DFT results

rhombohedral CaF6Mn in R-3, rhombohedral, Sn substitutional on Ca, 1 in 4 / DFT-r2SCAN (remark: doubtful) / substitutional energy 4.3 eV
monoclinic AgF4Sc in P21/c, monoclinic, (110) facet, 9.7 Å film / HISS / calculated VBM–CBM gap 5.1 eV